Computed values

When KIn5S8 in C2/m is calculated with DD-RSH-CAM with spin-orbit coupling, the theoretical Eg^dir − Eg (DD-RSH-CAM) is 0.08 eV.
When La3ZnAlS7 in P63 is calculated with r2SCAN meta-GGA, the net magnetic moment μ is 0.0 μB/atom.